First-principles data

Task: estimate the r2SCAN result for NaPbB5O9 (P21/c).
Answer: energy separation between the two highest valence bands 0.00 eV

Q: What does r2SCAN give for NpPaO6 (I4/mmm, tetragonal)?
A: The energy separation between the two highest valence bands is 0.29 eV.

Task: estimate the r2SCAN+rVV10 result for Sn2BeMgAs4 (I-4, tetragonal).
Answer: energy separation between the two highest valence bands 0.00 eV

Q: What does r2SCAN give for KHSiO3 (Cmce, orthorhombic)?
A: The energy separation between the two highest valence bands is 0.00 eV.